| Crystal | Case | Method | Remark | Result |
|---|---|---|---|---|
| Al(dmap)(CH3) adsorbed on Al/Cu-terminated η2-CuAl(001) (axes b < c < a) | dmap: 1-dimethylamino-2-propoxide | rev-vdW-DF2 | - | work function change on adsorption (one adsorbate per 1.23 nm²) -1.39 eV; highest harmonic wavenumber of the adsorbate 3055 cm-1 |
| trisilylamine adsorbed on bare Al(111) | coverage 0.91 per nm², intact | r2SCAN+rVV10 | - | work function change on adsorption -0.19 eV |
| RuCpEt(CO)2 adsorbed on bare β-Mo2N(001) | adsorbed as the whole molecule, 0.69 per square nanometre | r2SCAN+rVV10 | partly dissociated, with a bond stretched by over 18%; the surface is metastable, as it has a lower form | work function change on adsorption 0.15 eV |